Simulation summary

Task: estimate the r2SCAN+rVV10 result for an m-HfO2 (001) slab in vacuum (P21/c, 6 cation layers) (2×1 surface cell, unpassivated surfaces, 1 Mg_Hf and 1 V_O per 53 Å² supercell, dopants in the first (outermost) cation layer) (remark: this method missed its lab check).
Answer: segregation energy from the film's middle (negative if favorable) -2.259 eV per Mg

Q: What does LDA on r2SCAN+rVV10 geometries give for a freestanding ZnO thin film with (10-10) orientation and 6 cation layers derived from the wurtzite structure (P63mc) (2×1 lateral cell (34 Å²), no adsorbates, 1 substitutional Mg at Zn sites, dopants in the subsurface cation layer) (remark: the same calculation in r2SCAN+rVV10 missed its lab check)?
A: The segregation energy from the film's middle (negative if favorable) is 0.008 eV per Mg.

Task: estimate the LDA on r2SCAN+rVV10 geometries result for an isolated slab of 6 cation layers cut parallel to the (100) plane of β-Ga2O3 (space group C2/m) (indexed on a 12.2 × 3.0 × 5.8 Å cell, 2×1 cell, bare, doped with 1 Mg for Ga and 1 interstitial H per 35 Å² cell, dopants in the outermost cation layer) (remark: the same calculation in r2SCAN+rVV10 missed its lab check).
Answer: segregation energy from the film's middle (negative if favorable) -0.406 eV per Mg